Compound  Space group  System  Method  Vertical relaxation of surface holmium (negative towards the centre of the slab) [Å]  Vertical relaxation of surface sulfur (negative towards the centre of the slab) [Å]
(110)-oriented holmium monosulfide surface  Fm-3m  terminated by half a plane of HoS, with HoS beneath  r²SCAN  -0.30  0.08